Computed values

Platinum substituting for copper (PtCu) in hexagonal delafossite CuO2Sc (site fraction 1/8) was studied in HSE12s, where its calculated widest band gap in the vicinity of the Fermi level equals 1.727 eV, its calculated energy separation between the highest filled and lowest empty states equals 0.605 eV, its total magnetization of the cell equals 1 Bohr magnetons and its maximum atom-resolved spin moment equals 0.328 Bohr magnetons. Measurements on undoped CuO2Sc (phase not stated) find an optical gap of 3.3 eV.